AlSiTe₃ (P-31m)
functional: HSE06 hybrid DFT
calculated band gap: 1.7 eV

NaBrF₂ (P6₃/mmc), P = 16 GPa
functional: evGW0@PBEsol
calculated band gap: 4.2 eV

W-Ru-Ir compound WRuIr₂ (I-4m2)
functional: DFT-LDA
calculated band gap: 0.0 eV

ordered NaTa₀.₅Nb₀.₅O₃ (Imm2)
functional: HISS
calculated band gap: 4.3 eV

Mg-Ti-Zr compound Mg₂Ti₂Zr (I4/mmm)
functional: HSE06 hybrid DFT
calculated band gap: 0.0 eV

MgMn₅SSe₅ (Cm), same cell size and shape as Ca₅MgSSe₅
functional: PBEsol+DMFT
calculated band gap: 1.9 eV

BeZn₃S₂Se₂ (Cmm2), -1% (001) biaxial strain
functional: HSE06 hybrid DFT
calculated band gap: 3.3 eV

MgPd2As (Fm-3m), on the lattice of MgPd2Sb
functional: r2SCAN meta-GGA
calculated band gap: 0.0 eV